Simulation summary

DFT-r2SCAN gives hexagonal TiCrIr2B2 (titanium chromium iridium boride) (#189) an energy gain of noncollinear order over the lowest collinear state of 12.9 meV per magnetic atom, an energy lowering due to spin noncollinearity with the structure frozen of 21.2 meV per magnetic atom, a noncoplanar stabilization energy relative to the most stable coplanar or collinear spin configuration of 0.0 meV per magnetic atom, an energy gain of the lowest magnetic state found (collinear or noncollinear) over the trial's own order of 12.9 meV per magnetic atom, a relative spin angle θ for the closest neighbors that are not collinear of 120 deg and a m<sub>net</sub> per magnetic atom (spins free to rotate) of 0.00 μB.